Simulation summary

r²SCAN's bands fitted to HSE06's (with spin-orbit coupling) run on Ni2O7Tl2 in #227, temperature: 900, bands: hse06, carriers: electrons, doping: 19 finished: input bandgap (HSE06+SOC) = 2.21 eV
r²SCAN+U run on BeMoO4 in I-4 finished: formation enthalpy = -2.27 eV/atom
r²SCAN run on CdCu4S8Sn2Zn in #111 finished: LTC in the direction of easiest heat flow at room temperature from the phonon Boltzmann equation at the r2SCAN level = 7.41 W/(m·K)
HSE run on CCa2 in #225 finished: calculated minimum direct band gap = 0.83 eV, D_calc = 2.48 g cm⁻³
r²SCAN run on cobalt(III) oxide in #60 finished: D_calc = 6.76 g cm⁻³, energy relative to competing phases = 43 meV per atom, cohesive energy of the solid = 4.88 eV/atom [measured: Co2O3 (phase not stated): density = 5.18 g/cm³ (given as specific gravity)]
r²SCAN+rVV10 run on Na2Pt in Pn-3m finished: total magnetic moment per atom = 0.00 μB/atom
r²SCAN run on (111)-oriented B2CoFe5 surface in #59 finished: work function Φ = 4.98 eV
r²SCAN+rVV10 run on KAgSe2 in P21/c finished: atomic volume = 28.1 Å³/atom
r²SCAN run on COY3 in #12 finished: bulk modulus = 96 GPa
r²SCAN run on (110)-oriented AgNSc3 surface in #221 finished: surface formation energy = 1.63 J m⁻²
r²SCAN run on AgGaGe2P4 in I-42m finished: total magnetic moment per atom = 0.00 μB/atom
r²SCAN+U run on O4PtTi in #109, temperature: 300 finished: κph ∥ c (300 K, BTE, r2SCAN with Hubbard U) = 21.17 W/(m·K)
Boltzmann equation in r²SCAN+rVV10 run on As7Ba11InSb2 in #45, temperature: 300 finished: average frequency-normalised phonon broadening at room temperature from r2SCAN including dispersion interactions = 4.9 %, coherence fraction κC/(κP + κC) at room temperature in vdW-corrected r2SCAN = 58 %
r²SCAN+rVV10 run on InSnSiAs in R3m finished: atomic volume = 27.6 Å³/atom
r²SCAN+U run on CoNiO2 in #123 finished: D_calc = 6.60 g cm⁻³, energy relative to competing phases = 9 meV per atom
r²SCAN run on (110)-oriented AcBe2O5Sm surface in #5 finished: surface formation energy = 1.28 J m⁻²
r²SCAN run on (111)-oriented BaOTl2 surface in #129 (remark: perhaps lowered by a distortion) finished: surface formation energy = 0.36 J m⁻²
r²SCAN run on Ge6SiSn in #121 finished: atomic volume = 23.8 Å³/atom
HSE run on CaTi4(PO4)6 in R-3 finished: calculated minimum direct band gap = 4.64 eV
PBE0, of the electrons alone, at long wavelengths run on Ca2Hf3O8 in #12 finished: birefringence = 0.166, refr. index = 1.841
r²SCAN+rVV10 run on (210)-oriented cubic antiperovskite Ba3OSn surface finished: surface formation energy = 0.78 J m⁻²
HSE run on GaAl3O6 in R3 finished: atomic volume = 8.7 Å³/atom
r²SCAN run on AlAsCdGe3SeSi3 in #160 finished: total magnetic moment per atom = 0.00 μB/atom
r²SCANh run on Hf2O6Ti in #29 finished: atomic volume = 10.9 Å³/atom